Computed values

Formula  System  Method  Remark  Result
pristine Ir(111)  C atom (bonded to H, 2 C and Co; C-C 1.50 to 1.51 Å, C-Co 2.02 Å) of intact adsorbed CoCp2, surface coverage 0.98 nm⁻²  PBEsol ΔSCF on r²SCAN+rVV10 geometries  its lab check passed, but had no case like this; partly dissociated, with a bond stretched by over 18%; may be in another magnetic state  core-level C 1s binding energy (from the Fermi level, calibrated to one measured line) 283.56 eV
bare Ge(100) in the p(2×2) buckled-dimer reconstruction  C atom (bonded to H, 2 C and Mg; C-C 1.42 Å, C-Mg 2.33 Å; one of 5 alike) of intact adsorbed MgCp2, surface coverage 0.78 nm⁻²  PBEsol ΔSCF on r²SCAN+rVV10 geometries  its lab check passed, but had no case like this; partly dissociated, with a bond stretched by over 18%  core-level C 1s binding energy (from the vacuum level of the adsorbate-free surface, calibrated to one measured line) 289.25 eV
bare m-HfO2(-111) surface  C atom (bonded to 3 H and Al, and to Hf of the surface) of intact adsorbed AlMe2(OiPr), surface coverage 0.76 nm⁻²  r²SCAN ΔSCF on r²SCAN+rVV10 geometries  its lab check passed, but had no case like this  core-level C 1s binding energy (from the vacuum level of the adsorbate-free surface, calibrated to one measured line) 288.75 eV
TiN(111) with a complete NH monolayer at the would-be N positions  C atom (in CH3O3S, which has no bond to the surface; bonded to 3 H and S) of reacted MeSO3H (split into CH3O3S (with no bond to the surface) and H (on N)), surface coverage 1.08 nm⁻²  PBEsol ΔSCF on r²SCAN+rVV10 geometries  its lab check passed, but had no case like this; an idealized termination; other products may be lower; the hole is probably overscreened in this small cell; a charge-transfer final state, so the main line may lie higher  core-level C 1s binding energy (from the Fermi level, calibrated to one measured line) 286.10 eV
pristine Cu(111)  C atom (bonded to 3 H and C) of intact adsorbed HNEtMe, surface coverage 1.14 nm⁻²  PBEsol ΔSCF on r²SCAN+rVV10 geometries  its lab check passed, but had no case like this; the hole is probably overscreened in this small cell  core-level C 1s binding energy (from the Fermi level, calibrated to one measured line) 284.84 eV
α-Al2O3(0001) chlorinated to 5.1 terminal Cl and 5.1 bridging OH per nm²  C atom (in C6H18N3Zr; bonded to 3 H and N; one of 6 alike) of the adsorbed product of the step O-H* + Zr(NMe2)4 → O-Zr(NMe2)3* + HNMe2, surface coverage 0.73 nm⁻²  r²SCAN ΔSCF on r²SCAN+rVV10 geometries  its lab check passed, but had no case like this; the product may have lower forms  core-level C 1s binding energy (from the vacuum level of the adsorbate-free surface, calibrated to one measured line) 292.42 eV
β-Si3N4(0001) with 6.0 OH and 6.0 NH per nm²  C atom (in C16H40N4Ta, which has no bond to the surface; bonded to N and 3 C) of reacted Ta(NtBu)(NEt2)3 (turned into C16H40N4Ta (with H from the slab, with no bond to the surface)), coverage 0.67 per nm²  r²SCAN ΔSCF on r²SCAN+rVV10 geometries  its lab check passed, but had no case like this; the surface is metastable, as it has a lower form; other products may be lower  core-level C 1s binding energy (from the vacuum level of the adsorbate-free surface, calibrated to one measured line) 291.96 eV
bare m-ZrO2(-111) surface  C atom (bonded to N and 3 C; one of 2 alike) of intact adsorbed SiH2(NHtBu)2, surface coverage 0.75 nm⁻²  HSE06 ΔSCF on r²SCAN+rVV10 geometries  its lab check passed, but had no case like this  core-level C 1s binding energy (from the vacuum level of the adsorbate-free surface, calibrated to one measured line) 291.13 eV
Si0.5Ge0.5(100)-p(2×2) (clean, asymmetric-dimer model)  C atom (bonded to 3 H and N; one of 2 alike) of intact adsorbed HNMe2, surface coverage 0.82 nm⁻²  PBEsol ΔSCF on r²SCAN+rVV10 geometries  one random arrangement of the alloy  core-level C 1s binding energy (from the vacuum level of the adsorbate-free surface, calibrated to one measured line) 291.19 eV
pristine Ta(110)  C atom (bonded to O and Mo; one of 2 alike) of intact adsorbed Mo(CO)6, surface coverage 0.81 nm⁻²  RPBE ΔSCF on r²SCAN+rVV10 geometries  its lab check passed, but had no case like this  core-level C 1s binding energy (from the Fermi level, calibrated to one measured line) 285.62 eV
SiO2 (amorphous, 4.1 surface OH per nm²)  C atom (in a molecule with no bond to the surface; bonded to 3 H and Si; one of 3 alike) of intact adsorbed SiMe3(OH), surface coverage 0.69 nm⁻²  PBEsol ΔSCF on r²SCAN+rVV10 geometries  its lab check passed, but had no case like this; one small patch, and a learned potential made the glass; the surface is metastable, as it has a lower form  core-level C 1s binding energy (from the vacuum level of the adsorbate-free surface, calibrated to one measured line) 289.43 eV
pristine Pt(111)  C atom (in C4H10AlO; bonded to 3 H and C; one of 2 alike) of the adsorbed product of the step AlMe2(OiPr) → AlMe(OiPr)* + Me*, surface coverage 0.94 nm⁻²  PBEsol ΔSCF on r²SCAN+rVV10 geometries  its lab check passed, but had no case like this; the program warned about the relaxation's electronic state; the product may have lower forms  core-level C 1s binding energy (from the Fermi level, calibrated to one measured line) 283.92 eV
bare Cu2O (111) substrate  C atom (in C3H9Si; bonded to 3 H and Si; one of 3 alike) of reacted SiHMe3 (split into C3H9Si (on O) and OH (with O from the slab, with no bond to the surface)), surface coverage 0.81 nm⁻²  PBEsol ΔSCF on r²SCAN+rVV10 geometries  its lab check passed, but had no case like this; another termination may be more stable; the surface is metastable, as it has a lower form; includes a rearrangement of the slab; other products may be lower  core-level C 1s binding energy (from the vacuum level of the adsorbate-free surface, calibrated to one measured line) 289.46 eV
pristine Pd(111)  C atom (bonded to 2 H, O and C) of intact adsorbed EtOH, surface coverage 0.95 nm⁻²  RPBE ΔSCF on r²SCAN+rVV10 geometries  -  core-level C 1s binding energy (from the Fermi level, calibrated to one measured line) 285.88 eV
(111) face of silicon whose topmost atoms each carry a single hydrogen atom  C atom (in C2H2F3O2; bonded to H, 2 O and C) of reacted CF3COOH (turned into C2H2F3O2 (with H from the slab, on Si)), surface coverage 0.87 nm⁻²  PBEsol ΔSCF on r²SCAN+rVV10 geometries  other products may be lower  core-level C 1s binding energy (from the vacuum level of the adsorbate-free surface, calibrated to one measured line) 293.10 eV
hydroxylated wurtzite ZnO(0001) (5.6 bridging OH/nm²)  C atom (in CH3Ga; bonded to 3 H and Ga) of the adsorbed product of the step O-H* + O-GaMe2* → (O)2GaMe* + CH4 (earlier: GaMe3 binds at O-H and loses Me as CH4), surface coverage 0.92 nm⁻²  HSE06 ΔSCF on r²SCAN+rVV10 geometries  its lab check passed, but had no case like this; the slab has an unscreened polarization field; the slab's own field lowers the top's lines by roughly 0.2 eV against the substrate's; the product may have lower forms  core-level C 1s binding energy (from the vacuum level of the adsorbate-free surface, calibrated to one measured line) 287.34 eV